Calculations on an O atom (bonded to 2 In and 1 Ga; 2.84 Å from the defect) at interstitial H (charge -1; as H on metal; nearest metals In at 1.9 Å, In at 2.1 Å, In at 2.8 Å, In at 2.8 Å and Zn at 2.9 Å) in InGaZnO₄ (amorphous, low density, 4.75 g/cm³) with r²SCAN (remark: such values missed their lab check; a learned potential made the glass; the structure isn't a minimum in HSE06; usually not the lowest form at this charge) yield a ¹⁷O quadrupole coupling constant (C_Q) of 4.17 MHz and a quadrupole asymmetry parameter η of 0.61.

With LAK on r2SCAN geometries, we obtain for an O atom (bonded to 4 In; 3.90 Å from the defect) at interstitial H (charge +1; as a hydroxyl; nearest metals Zn at 2.3 Å, In at 2.6 Å, In at 2.7 Å, In at 2.8 Å and In at 2.8 Å) in amorphous indium-zinc oxide (2:1 In:Zn) (remark: such values missed their lab check; a learned potential made the glass) a ¹⁷O quadrupole coupling constant (C_Q) of -2.88 MHz.

With HSE06 on r2SCAN geometries, we obtain for an O atom (bonded to 3 In; 3.60 Å from the defect) at an O vacancy holding two H (charge 0; as two H on metals; the missing O was bonded to 4 In; nearest metals In at 2.1 Å, In at 2.4 Å, In at 2.7 Å, In at 2.8 Å and In at 3.5 Å) in amorphous form of In₂O₃ (remark: such values missed their lab check; a learned potential made the glass; includes a lasting rearrangement of the glass) a ¹⁷O quadrupole coupling constant (C_Q) of 6.11 MHz.

With HSE06 on r2SCAN geometries, we obtain for an O atom (bonded to 3 In and 1 Zn; 3.35 Å from the defect) at an O vacancy holding two H (charge 0; as two H on metals; the missing O was bonded to 3 In and 1 Zn; nearest metals In at 2.1 Å, In at 2.2 Å, Zn at 2.3 Å, In at 3.1 Å and In at 3.2 Å) in a-InGaZnO (In:Ga:Zn = 10:1:1) (remark: such values missed their lab check; a learned potential made the glass) a ¹⁷O quadrupole coupling constant (C_Q) of 2.09 MHz.

With LAK on r2SCAN geometries, we obtain for an O atom (bonded to 4 Zn; 3.07 Å from the defect) at an O vacancy holding one H (charge +1; as H on metal; the missing O was bonded to 3 In and 1 Zn; nearest metals Zn at 2.0 Å, In at 2.2 Å, In at 2.2 Å, In at 2.7 Å and Zn at 3.3 Å) in amorphous indium-zinc oxide (1:1 In:Zn) (remark: such values missed their lab check; a learned potential made the glass) a ¹⁷O quadrupole coupling constant (C_Q) of 2.67 MHz.

Calculations on an O atom (bonded to 2 In, 1 Ga and 1 Zn at 1.98 to 2.29 Å) in a-InGaZnO (In:Ga:Zn = 5:1:3) (non-defective cell, melt-quench realization 3) with LAK on r2SCAN geometries (remark: such values missed their lab check; a learned potential made the glass) yield a ¹⁷O quadrupole coupling constant (C_Q) of 2.38 MHz.

With HSE06 on r2SCAN geometries, we obtain for an O atom (bonded to 3 In and 1 Ga at 1.86 to 2.44 Å) in a-InGaZnO (In:Ga:Zn = 4:1:1) (non-defective cell, melt-quench realization 4) (remark: such values missed their lab check; a learned potential made the glass) a ¹⁷O quadrupole coupling constant (C_Q) of -3.17 MHz.

With r²SCAN, we obtain for an O atom (bonded to 2 In and 1 Ga at 1.81 to 2.17 Å) in amorphous In-Ga oxide (In:Ga = 1:1) (defect-free, quenched sample 2) (remark: such values missed their lab check; a learned potential made the glass) a ¹⁷O quadrupole coupling constant (C_Q) of 3.95 MHz and a quadrupole asymmetry parameter η of 0.59.

Calculations on an O atom (bonded to 2 In and 2 Zn; to 2 In and 1 Zn without the defect; 2.94 Å from the defect) at an O vacancy holding two H (charge +2; as one H on metal and a hydroxyl; the missing O was bonded to 1 In, 1 Ga and 2 Zn; nearest metals Zn at 1.8 Å, Zn at 2.0 Å, Ga at 2.2 Å, In at 2.9 Å and Zn at 3.3 Å) in a-InGaZnO (In:Ga:Zn = 2:1:2) with r²SCAN (remark: such values missed their lab check; a learned potential made the glass) yield a ¹⁷O quadrupole coupling constant (C_Q) of 3.15 MHz and a quadrupole asymmetry parameter η of 0.52.

Calculations on an O atom (bonded to 1 In and 3 Ga; 2.63 Å from the defect) at interstitial H (charge -1; as a hydroxyl; nearest metals Ga at 2.5 Å, In at 2.5 Å, Ga at 2.6 Å, Ga at 3.0 Å and Ga at 3.0 Å) in a-InGaZnO (In:Ga:Zn = 2:3:1) with HSE06 on r2SCAN geometries (remark: such values missed their lab check; a learned potential made the glass; it may ionize in a larger cell; metals trap two of the electrons, and in HSE06 such forms are almost never as stable as charge +1) yield a ¹⁷O quadrupole coupling constant (C_Q) of 3.60 MHz.

Calculations on an O atom (bonded to 2 In and 1 Ga at 1.87 to 2.16 Å) in a-InGaZnO (In:Ga:Zn = 2:2:1) (non-defective cell, melt-quench realization 5) with r²SCAN (remark: such values missed their lab check; a learned potential made the glass) yield a ¹⁷O quadrupole coupling constant (C_Q) of 4.71 MHz and a quadrupole asymmetry parameter η of 0.29.

Calculations on an O atom (bonded to 4 In; 3.94 Å from the defect) at an O vacancy (charge +2; the missing O was bonded to 3 In and 1 Zn; nearest metals In at 2.4 Å, Zn at 2.5 Å, In at 2.6 Å, In at 2.6 Å and In at 3.4 Å) in a-InGaZnO (In:Ga:Zn = 2:1:1) with HSE06 on r2SCAN geometries (remark: such values missed their lab check; a learned potential made the glass) yield a ¹⁷O quadrupole coupling constant (C_Q) of 2.22 MHz.

Calculations on an O atom (bonded to 1 In and 3 Zn; 3.20 Å from the defect) at an O vacancy (charge 0; the missing O was bonded to 1 In and 2 Zn; nearest metals In at 1.2 Å, Zn at 2.3 Å, Zn at 2.4 Å, In at 3.0 Å and Zn at 3.1 Å) in amorphous In-Ga-Zn oxide (In:Ga:Zn = 2:1:3) with LAK on r2SCAN geometries (remark: such values missed their lab check; a learned potential made the glass; includes a lasting rearrangement of the glass) yield a ¹⁷O quadrupole coupling constant (C_Q) of -1.38 MHz.